Computed values

Formula & Space group & Functional & Shear modulus [GPa] & E-modulus [GPa] \\
\hline
NbNi2Se3 & P21/m & r2SCAN & 17 & 42 \\
tetragonal trimanganese silicide & I4/mmm & r2SCAN & 101 & 247 \\
Fe6CoSi & P4/mmm & r2SCAN & 86 & 224 \\
hexagonal Mn5Si3 & P63/mcm & r2SCAN & 88 & 220 \\
tetragonal Tc₂Si & I4/mmm & r2SCAN & 151 & 387 \\
monoclinic YHfF₇ & P2₁ & r2SCAN & 33 & 82 \\
BaSr2AlO4F & I4/mcm & r2SCAN & 61 & 153 \\
MgTi2O4 & I41/a & r²SCAN+U & 66 & 174 \\
tetragonal NdTiGe & P4/nmm & r2SCAN & 49 & 122 \\
trigonal ordered K₁.₅Na₀.₅PO₃F & P-3m1 & r2SCAN & 18 & 46 \\
orthorhombic Sr₂Ag₃Ga₅ & Ibam & r2SCAN & 23 & 60 \\
pyrite-type magnesium ditelluride & - & r²SCAN+rVV10 & 26 & 66 \\
orthorhombic LaHfCo₆B₄ & Pmmm & r2SCAN & 133 & 331 \\
monoclinic YMg₃Pd & P2₁/m & r2SCAN & 21 & 56 \\
InTeS & P21/c & r²SCAN+rVV10 & 16 & 42 \\
orthorhombic HfZrC & Imma & r2SCAN & 76 & 194 \\